HSE06 run on tetragonal RuNa3H7 (space group P4_2/mnm) finished: calculated direct gap Eg^dir = 4.00 eV, calculated band-gap energy (incl. SOC) = 3.97 eV
HSE06 run on triclinic K2CdSbS4H (space group P-1) finished: calculated direct gap Eg^dir = 3.63 eV, calculated band-gap energy (incl. SOC) = 3.58 eV, calculated lowest direct energy gap with spin–orbit effects = 3.60 eV
r2SCAN+rVV10 run on KLi2AcSb2 (space group P-3m1) finished: abs(CQ) for Li = 0.238 MHz, highest NQR transition frequency for Li = 0.119 MHz, main component Vzz of the EFG tensor at Ac = -0.10 ×10²¹ V/m², η of the EFG at Ac = 0.00, main component Vzz of the EFG tensor at Sb = 2.49 ×10²¹ V/m², η of the EFG at Sb = 0.00
r2SCAN+rVV10 run on monoclinic BiTl5S4 (space group C2/m) finished: C11 = 56.5 GPa, C12 = 16.3 GPa, C13 = 11.0 GPa, C22 = 59.2 GPa, C23 = 29.4 GPa, C33 = 35.6 GPa
r2SCAN run on tetragonal NaBH4 (space group P4_2/nmc) finished: B/G = 1.82, compressional wave velocity = 5.73 km s⁻¹, shear sound velocity = 3.22 km s⁻¹, average speed of sound = 3.59 km s⁻¹, ΘD = 515 K, amorphous limit of the lattice thermal conductivity = 1.6 W/(m K)
r2SCAN+U run on cubic MoNbSr2O6 (space group Fm-3m) finished: VB1–VB2 splitting in the spin channel of the VBM = 0.48 eV
r2SCAN run on orthorhombic In6PdRh5 (space group Cmmm) finished: Rh–In nearest-neighbor distance = 2.76 Å, Pd–In nearest-neighbor distance = 2.79 Å
r2SCAN run on Zr4CoRh3 (space group Pm) finished: Zr 4d electron count per atom (filled states) = 2.9, normalized first moment of the occupied Zr 4d projected density of states about EF = -2.49 eV, Co 3d electron count per atom (filled states) = 7.9, normalized first moment of the occupied Co 3d projected density of states about EF = -1.75 eV, Rh 4d electron count per atom (filled states) = 8.3, normalized first moment of the occupied Rh 4d projected density of states about EF = -3.02 eV
r2SCAN+rVV10 run on Pb2Bi2Te4S (space group P-3m1) finished: band gap pressure coefficient = -140 meV/GPa, calculated slope of Eg versus the natural logarithm of volume = 4.71 eV, calculated change in the smallest direct energy gap per unit volumetric strain = 4.71 eV, bulk modulus B = 33.6 GPa
r2SCAN+rVV10 run on Sr6P3F (space group Cmc21) finished: main component Vzz of the EFG tensor at F = -0.46 ×10²¹ V/m², η of the EFG at F = 0.24
r2SCAN run on YRh2Al9 (space group I41/amd) finished: C11 = 195 GPa, C12 = 75.4 GPa, C13 = 84.8 GPa, C33 = 193 GPa, C44 = 43.6 GPa, C66 = 54.0 GPa
r2SCAN run on tetragonal CuMn3Ti4 (space group P4/mmm) finished: optical reflectivity R at 450 nm = 52 %, optical reflectivity R at 550 nm = 53 %, optical reflectivity R at 633 nm = 52 %, optical reflectivity R at 650 nm = 52 %
r2SCAN+rVV10 run on orthorhombic ZnBa2SbS5 (space group Cmc2_1) finished: bare plasma frequency ωpl = 1.50 eV, rms electron group velocity at EF = 2.60 ×10⁵ m/s, interconnect figure of merit ρλ = 63.1 ×10⁻¹⁶ Ω m², lowest free-carrier plasma energy = 1.20 eV, maximum plasma frequency = 1.88 eV, best-axis ρλ = 50.2 ×10⁻¹⁶ Ω m²
r2SCAN run on hexagonal ordered TiPdIn0.5Ga0.5 (space group P-6m2) (remark: metallic, and in good metals electrons carry most of the heat) finished: Wiedemann–Franz electronic thermal conductivity at 300 K = 16 W/(m K), B/G = 2.81, compressional wave velocity = 4.94 km s⁻¹, shear sound velocity = 2.43 km s⁻¹, average speed of sound = 2.72 km s⁻¹, ΘD = 320 K, amorphous limit of the lattice thermal conductivity = 0.85 W/(m K)
r2SCAN run on orthorhombic InHf3P (space group Cmcm) finished: g(EF) = 0.62 per eV per atom
r2SCAN run on tetragonal Al4Cu (space group I4/m) finished: g(EF) = 0.33 per eV per atom
HSE06 run on rhombohedral TiU3Tl2O12 (space group R-3m) finished: calculated direct gap Eg^dir = 3.66 eV, calculated band-gap energy (incl. SOC) = 2.98 eV, calculated lowest direct energy gap with spin–orbit effects = 3.13 eV
r2SCAN run on orthorhombic AuPt5Mg2 (space group Pbam) finished: orbital-resolved DOS at EF for Pt 5d (eV⁻¹ per Pt atom) = 0.88, orbital-resolved DOS at EF for Au 5d (eV⁻¹ per Au atom) = 0.32
r2SCAN run on Na2MgIn (space group F-43m) finished: bare plasma frequency ωpl = 4.97 eV, rms electron group velocity at EF = 7.67 ×10⁵ m/s, interconnect figure of merit ρλ = 16.0 ×10⁻¹⁶ Ω m²
r2SCAN run on BaMgAu4Zn2 (space group R-3m) finished: orbital-resolved DOS at EF for Ba 5d (eV⁻¹ per Ba atom) = 0.64, orbital-resolved DOS at EF for Au 5d (eV⁻¹ per Au atom) = 0.058, orbital-resolved DOS at EF for Zn 3d (eV⁻¹ per Zn atom) = 0.005
r2SCAN run on orthorhombic GaRh5Zr2 (space group Pbam) finished: ρλ product along the least favorable axis = 25.6 ×10⁻¹⁶ Ω m²
r2SCAN run on rhombohedral Al3Pd4Ca (space group R-3m) finished: imaginary part of the interband dielectric function at 0.5 eV = 93, imaginary part of the interband dielectric function at 0.75 eV = 36, imaginary part of the interband dielectric function at 1 eV = 19, imaginary part of the interband dielectric function at 1.25 eV = 13, imaginary part of the interband dielectric function at 1.5 eV = 13, imaginary part of the interband dielectric function at 2 eV = 10
r2SCAN run on orthorhombic NaB13C2 (space group Imma) finished: density of states effective mass for electrons = 2.7 m0, conduction-band effective DOS at 300 K = 1.1e+20 cm⁻³, energy of the next conduction band above the lowest one = 0.08 eV, hole eff. mass = 1.2 m0, hole DOS effective mass = 1.6 m0, valence band effective density of states Nv at 300 K = 5e+19 cm⁻³
r2SCAN run on orthorhombic MoPa2CaO8 (space group Cmmm) finished: O 2p electron count per atom (filled states) = 4.7, centroid of the occupied O 2p PDOS (E_VBM = 0) = -4.36 eV